Task: estimate the r²SCAN and HSE06 result for orthorhombic Cu2Sc2O5 in Pna2_1, orthorhombic.
Answer: longitudinal piezoelectric e constant maximised over direction 0.07 C m⁻², maximum longitudinal piezoelectric strain constant 0.2 pC/N, maximum shear piezoelectric charge constant 0.4 pC/N, abs(dh) 0.5 pC/N, largest longitudinal piezoelectric voltage constant 1.7 mV m/N and largest electromechanical coupling k_t² 0.0 %

Task: estimate the r²SCAN+rVV10 and r²SCAN result for monoclinic CuGa5Te8 in C2, monoclinic.
Answer: longitudinal piezoelectric e constant maximised over direction 0.05 C m⁻², maximum longitudinal piezoelectric strain constant 0.9 pC/N, maximum shear piezoelectric charge constant 2.2 pC/N, abs(dh) 0.1 pC/N, largest longitudinal piezoelectric voltage constant 7.7 mV m/N and largest electromechanical coupling k_t² 0.0 %

Task: estimate the r2SCAN meta-GGA result for tetragonal dicalcium magnesium disilicate in P-42_1m, tetragonal.
Answer: longitudinal piezoelectric e constant maximised over direction 0.05 C m⁻², maximum longitudinal piezoelectric strain constant 1.5 pC/N, maximum shear piezoelectric charge constant 5.2 pC/N, abs(dh) 0.0 pC/N, largest longitudinal piezoelectric voltage constant 15.9 mV m/N and largest electromechanical coupling k_t² 0.0 %

Q: What does r²SCAN and PBEsol give for Gd4Al4O11 in Pm?
A: The longitudinal piezoelectric e constant maximised over direction is 0.40 C m⁻², the maximum longitudinal piezoelectric strain constant is 1.5 pC/N, the maximum shear piezoelectric charge constant is 3.7 pC/N, the abs(dh) is 1.5 pC/N, the largest longitudinal piezoelectric voltage constant is 6.6 mV m/N and the largest electromechanical coupling k_t² is 0.2 %.

Task: estimate the r2SCAN meta-GGA result for MgInGaF6 in P312.
Answer: longitudinal piezoelectric e constant maximised over direction 0.12 C m⁻², maximum longitudinal piezoelectric strain constant 2.8 pC/N, maximum shear piezoelectric charge constant 5.6 pC/N, abs(dh) 0.0 pC/N, largest longitudinal piezoelectric voltage constant 35.0 mV m/N and largest electromechanical coupling k_t² 0.2 %

Task: estimate the r2SCAN meta-GGA result for monoclinic Cu2CdGeSe3S in Cm, monoclinic.
Answer: longitudinal piezoelectric e constant maximised over direction 0.19 C m⁻², maximum longitudinal piezoelectric strain constant 2.3 pC/N, maximum shear piezoelectric charge constant 4.8 pC/N, abs(dh) 0.9 pC/N, largest longitudinal piezoelectric voltage constant 19.1 mV m/N and largest electromechanical coupling k_t² 0.2 %

Q: What does r2SCAN meta-GGA give for orthorhombic Rb2LiAsO4 in Cmc2_1, orthorhombic?
A: The longitudinal piezoelectric e constant maximised over direction is 0.06 C m⁻², the maximum longitudinal piezoelectric strain constant is 2.7 pC/N, the maximum shear piezoelectric charge constant is 6.2 pC/N, the abs(dh) is 0.1 pC/N, the largest longitudinal piezoelectric voltage constant is 41.0 mV m/N and the largest electromechanical coupling k_t² is 0.1 %.

Task: estimate the r²SCAN+U and HSE06 result for monoclinic BaLuFe4O7 in P2_1, monoclinic.
Answer: longitudinal piezoelectric e constant maximised over direction 0.85 C m⁻², maximum longitudinal piezoelectric strain constant 9.6 pC/N, maximum shear piezoelectric charge constant 18.6 pC/N, abs(dh) 0.1 pC/N, largest longitudinal piezoelectric voltage constant 63.7 mV m/N and largest electromechanical coupling k_t² 2.8 %